Simulation summary

optB88-vdW//rev-vdW-DF2 run on reaction RhH(PF3)4(g) + 4 O3(g) → Rh(s) + 4 POF3(g) + 1/2 H2(g) + 4 O2(g) (remark: this method missed its lab check, putting depositions too far uphill) finished: E_elec(products) − E_elec(reactants) = -14.67 eV, reaction Gibbs energy at 200 °C with all gaseous species at partial pressures of 1 bar = -16.83 eV, reaction Gibbs energy at 300 °C with all gaseous species at partial pressures of 1 bar = -17.28 eV, reaction Gibbs energy at 400 °C with all gaseous species at partial pressures of 1 bar = -17.71 eV
r²SCAN+rVV10//rev-vdW-DF2 run on RuF5(g) + 5/2 H2O(g) → Ru(s) + 5/4 O2(g) + 5 HF(g) (remark: this method missed its lab check, putting depositions too far uphill) finished: E_elec(products) − E_elec(reactants) = 2.16 eV, reaction Gibbs energy at 200 °C with all gaseous species at partial pressures of 1 bar = 0.40 eV, reaction Gibbs energy at 300 °C with all gaseous species at partial pressures of 1 bar = 0.07 eV, reaction Gibbs energy at 400 °C with all gaseous species at partial pressures of 1 bar = -0.27 eV
RPBE//rev-vdW-DF2 run on reaction MoHCp(CO)3(g) + 1/2 (CH3)2NNH2(g) → Mo(s) + CpH(g) + 1/4 CH2CHCCH(g) + 1/2 CH3NCH2(g) + 3/2 CO2(g) + 1/2 HCN(g) (remark: this method missed its lab check, putting depositions too far uphill) finished: E_elec(products) − E_elec(reactants) = 0.43 eV, reaction Gibbs energy at 200 °C with all gaseous species at partial pressures of 1 bar = -1.14 eV, reaction Gibbs energy at 300 °C with all gaseous species at partial pressures of 1 bar = -1.45 eV, reaction Gibbs energy at 400 °C with all gaseous species at partial pressures of 1 bar = -1.76 eV
RPBE//rev-vdW-DF2 run on reaction Ir(CH2CHCH2)3(g) + 51/4 O2(g) → Ir(s) + 9 CO2(g) + 15/2 H2O(g) (remark: this method missed its lab check, putting depositions too far uphill) finished: E_elec(products) − E_elec(reactants) = -53.78 eV, reaction Gibbs energy at 200 °C with all gaseous species at partial pressures of 1 bar = -55.03 eV, reaction Gibbs energy at 300 °C with all gaseous species at partial pressures of 1 bar = -55.37 eV, reaction Gibbs energy at 400 °C with all gaseous species at partial pressures of 1 bar = -55.71 eV